Computed values

Crystal	Space group	Case	measured	Method	Remark	Optical index n	Double refraction
BIBO (BiBO)	-	-	refractive index 1.917 (single crystal, at 1064 nm, greatest principal value, 298 K)	B3LYP	it relaxed far from the starting structure; of the electrons alone, at long wavelengths	1.74	0.156
MgFe2O4	Imma	on the r2SCAN structure	MgFe2O4 (spinel, Fd-3m): refractive index 2.34 (at 589 nm)	HSE	on the structure from r²SCAN, of the electrons alone, at long wavelengths	2.17	0.0732